DFT results

substrate-free HfO2 film with a thickness of 8 cation layers, cut parallel to the (011) plane of the polar Pca21 crystal, polar axis ∥ c, 1×2 cell (74 Å²), OH⁻ adsorption on the (+) face and H⁺ adsorption on the (−) face, 1 each per cell by r2SCAN+rVV10 (remark: not checked against measurements; includes the effect of the field from its faces' net charge) -> excess normal force per unit width per face along the 5.22 Å cell edge (positive in tension) -0.99 N/m, excess stress per surface transverse to the 5.22 Å cell edge (positive values tensile) 3.06 N/m, magnitude of the excess stress σ_xy per face (x along the 5.22 Å cell edge) 1.33 N/m